First-principles data

With r2SCAN, we obtain for Sc3PtZn3Si2 (P-62m) a mean imaginary part of the interband dielectric function from 800 to 2500 nm of 29.
With r2SCAN, we obtain for Ag$_{7}$Au$_{2}$ (#162) a mean imaginary part of the interband dielectric function from 800 to 2500 nm of 14.
Calculations on Er$_{2}$Mo$_{3}$Si$_{4}$ (#14) with r2SCAN yield a mean imaginary part of the interband dielectric function from 800 to 2500 nm of 34.
Calculations on Y2NbIr4Ga3 (P-4m2) with r2SCAN yield a mean imaginary part of the interband dielectric function from 800 to 2500 nm of 32.
Calculations on Sr$_{2}$IrP (#38) with r²SCAN+rVV10 yield a mean imaginary part of the interband dielectric function from 800 to 2500 nm of 11.
With r2SCAN, we obtain for V$_{4}$Mn$_{2}$Fe$_{3}$ (#164) a mean imaginary part of the interband dielectric function from 800 to 2500 nm of 47.
Calculations on CuAuZn$_{6}$ (#2) with r2SCAN yield a mean imaginary part of the interband dielectric function from 800 to 2500 nm of 37.
Calculations on LaCu$_{2}$SbAs (#129) with r2SCAN yield a mean imaginary part of the interband dielectric function from 800 to 2500 nm of 20.
Calculations on BaSc2Sn2O (P4/mmm) with r2SCAN yield a mean imaginary part of the interband dielectric function from 800 to 2500 nm of 11.
With r2SCAN, we obtain for MgCu$_{5}$Al$_{2}$ (#123) a mean imaginary part of the interband dielectric function from 800 to 2500 nm of 8.4.
Calculations on Y$_{2}$GeP (#63) with r2SCAN yield a mean imaginary part of the interband dielectric function from 800 to 2500 nm of 13.
Calculations on VZn (#67) with r2SCAN yield a mean imaginary part of the interband dielectric function from 800 to 2500 nm of 38.